Simulation summary

At the r2SCAN level, H at the coincidence interface of Ir(111) with Ta-terminated WC-type TaN(0001) (most stable interstitial site, one solute atom per 1.02 nm², matched at 16:13 surface cells, rotated by 13.9°, TaN strained by 2.7% and 2.7%) (remark: not checked against measurements; an idealized interface, with no sites tried inside the TaN) shows a segregation energy relative to an interstitial site in bulk Ir (negative = favorable segregation) of -1.33 eV.
At the HSE06 level, the (Si_Ga–V_In) defect complex in CuAu-I ordered In0.5Ga0.5As (P-4m2, no. 115) (chemically ordered alloy, most stable configuration at every charge state) (remark: it may have changed its form; not checked against measurements) shows a ΔE_form (+2% biaxial strain, (001) plane, q = 0) of 324 meV.
At the LAK on r²SCAN geometries level, an O atom (bonded to 1 In and 2 Zn at 1.88 to 2.14 Å) in amorphous InGaZnO4 of low density (4.75 g/cm³) (defect-free, quenched sample 1) (remark: such values missed their lab check; a learned potential made the glass; the sign means little, as η is near 1) shows a C_Q(¹⁷O) of -3.03 MHz.
At the ωB97M-V//r²SCAN+rVV10 level, Pt(MeCp)Me3 adsorbed on Si0.5Ge0.5(100)-(2×1), with one Cl on each dimer atom (intact molecule, surface coverage 0.82 nm^-2) (remark: not checked against measurements; one random arrangement of the alloy) shows an energy of adsorption, negative when adsorption is favorable of -0.59 eV.